First-principles data

formula	symmetry	case	functional	remark	result
hydroxylated (-111) surface of monoclinic HfO₂ (2.3 terminal OH/nm², 2.3 bridging OH/nm², 2.3 H₂O/nm²)	-	surface Hf atom (bonded to 6 O, and to F of the adsorbate; 1.8 Å below the adsorbate-free surface's top heavy atom; one of 2 alike) beside reacted XeF2 (split into Xe (with no bond to the surface) and 2 × F (on Hf)), surface coverage 0.76 nm⁻²	HSE06 ΔSCF on r2SCAN+rVV10 geometries	its lab check passed, but had no case like this; its calibration, in a metal, may not carry over; other products may be lower; less sure for a transition metal in a compound	Hf 4f7/2 binding energy (referenced to the vacuum level of the adsorbate-free surface, calibrated to one measured line) 21.02 eV
In-Ga-O in the amorphous phase (In:Ga at. ratio 1:2)	-	Ga atom (bonded to 4 O; 3.67 Å from the defect) at an O vacancy (charge 0; the missing O was bonded to 1 In and 2 Ga; nearest metals In at 1.6 Å, Ga at 1.7 Å, Ga at 2.4 Å, Ga at 3.2 Å and Ga at 3.7 Å)	HSE06 on r2SCAN geometries	such values missed their lab check; a learned potential made the glass	⁷¹Ga quadrupole coupling C_Q (eQV_zz/h) 15.0 MHz
Mo diffusion along the coincidence interface of Ru(0001) with Ta-terminated WC-type TaN(0001)	-	matched at 16:13 surface cells, rotated by 13.9°, TaN strained by 2.2% and 2.2%	r²SCAN	this method missed its lab check; an idealized interface; metastable, as the host can rebuild around the defect	sum of migration energy along [2-1-10] and any defect formation energy 4.16 eV; sum of migration energy along [01-10] and any defect formation energy 4.16 eV; activation energy difference relative to bulk diffusion, along the easiest direction -1.10 eV; activation energy of the triple product sδD_gb minus that of bulk diffusion (easiest direction) -1.22 eV
Ti-N bond breaking by aqueous HCl etchant on surface-oxidized Ti nitride (surface cluster model Ti(OH)₃-NHTi(OH)₃)	-	via initial addition of the incoming ligand to the metal, 1 M etchant as a preformed complex, 3 added explicit waters	LC-ωPBE-D3(BJ)/SMD//B3LYP-D4	this method missed its lab check; no saddle was found, so a constrained structure stands in for it; includes the metal's uptake of water; the metal may hold too few waters; forms with a further bridge, which can be much lower, were left out	Gibbs energy at 25 °C of the second transition state, where the titanium–nitrogen bond breaks, referenced to infinitely separated reactants -36.3 kJ mol⁻¹
amorphous InGaZnO_x (In/Ga/Zn molar ratio 1/2/1)	-	In atom (bonded to 6 O; 3.38 Å from the defect) at an O vacancy (charge +2; the missing O was bonded to 1 In, 1 Ga and 1 Zn; nearest metals Ga at 1.9 Å, Zn at 2.1 Å, In at 3.0 Å, In at 3.1 Å and In at 3.4 Å)	HSE06 on r2SCAN geometries	such values missed their lab check, which had only other elements; a learned potential made the glass; the structure isn't a minimum in HSE06; includes a lasting rearrangement of the glass	indium-115 quadrupolar coupling C_Q 271 MHz
clean Si(001)-2×1	-	band of the bend of SiH bonded to C and two Si (mixed with the C-Si stretch of SiH2 bonded to C and Si; skeletal bend at C bonded to four Si; the 2nd highest in wavenumber of 3 such; one mode per cell) at the reacting site after the step Si2H6(g) → Si2H5* + H* (at the two atoms of one dimer (bare Si and bare C)), 2.4 nm² cell	r2SCAN+rVV10	not checked against measurements; the product may have lower forms	out-of-plane IR intensity per cell 1.1 km/mol
F-decorated O vacancy close to the interface of Al₂O₃ on Ge(001)	-	0.4 Å deep in a-Al₂O₃ from interface 1 (top (001) surface of Ge)	r²SCAN	one site in one model; a metastable level in HSE06; includes a wider rearrangement of the stack; its depth differs with its charge; the same calculation in HSE06 missed its lab check	trap energy E_T − E_V for the 0/-1 transition, referenced to the Ge valence band 0.12 eV
alpha-quartz SiO2	P3221	Ge on Si's site next to interstitial Cu, charge +2, spin 1/2, about C1 symmetry, nucleus: O with 2 Si at 1.65 to 1.67 Å and 1 Cu at 2.24 Å, 2.24 Å from the atom with the most spin	DD-PBE0 on HSE06 geometries	-	¹⁷O isotropic hyperfine coupling constant -18.3 MHz; ¹⁷O anisotropic HFCC A_aniso (A∥ = A_iso + 2A_aniso) -5.00 MHz; spin density integrated over the atom's Voronoi cell 0.022 electrons